Simulation summary

Calculations on the reaction ZnCl(NiPr2)(g) → Zn(NiPr2)(g) + Cl(g) with B2GP-PLYP-D3(BJ)//ωB97X-D3(BJ) (remark: not checked against measurements) yield a dissociation energy at 0 K of 4.62 eV.